Q: What does r2SCAN+rVV10 give for a surface Zr atom (bonded to 6 O, and to O of the adsorbate; 1.1 Å below the adsorbate-free surface's top heavy atom) beside intact adsorbed SiMe3(OMe) on clean (1̄11)-oriented monoclinic ZrO₂ surface (coverage = 0.75/nm2) (remark: at best metastable, as a reacted form is lower)?
A: The minimum Zr–O bond length is 2.10 angstrom, the maximum Zr–O bond length is 2.31 angstrom and the length of the Zr-O bond to the adsorbed species is 2.38 angstrom.